DFT results

## reaction CO2* → CO* + O* on Mo(110) precovered with 7.1 CO per nm², 1.12 nm² surface supercell
harmonic transition-state theory on RPBE//rev-vdW-DF2 results
remark: no saddle, as the path falls straight to the products
log10 of the forward rate constant in s⁻¹ (200 °C): 13.0
log10 of the forward rate constant in s⁻¹ (300 °C): 13.1
log10 of the forward rate constant in s⁻¹ (400 °C): 13.1
log10 of the backward rate constant in s⁻¹ (300 °C, per site at unit coverages): -0.8

## CHNH* dissociation into CH* and NH* on Ru(10-11)
harmonic transition-state theory on r²SCAN+rVV10//rev-vdW-DF2 results
remark: the same calculation in rev-vdW-DF2 missed its lab check on barriers
log10 of the forward rate constant in s⁻¹ (200 °C): 3.2
log10 of the forward rate constant in s⁻¹ (300 °C): 5.0
log10 of the forward rate constant in s⁻¹ (400 °C): 6.2
log10 of the backward rate constant in s⁻¹ (300 °C, per site at unit coverages): -7.2